At the r2SCAN+rVV10 level, SnSc2F8 (Immm) shows a formation energy per atom of -3.77 eV atom⁻¹.
According to r2SCAN meta-GGA, Ga2SrP2 (P63/mmc) has a formation energy per atom of -0.79 eV atom⁻¹.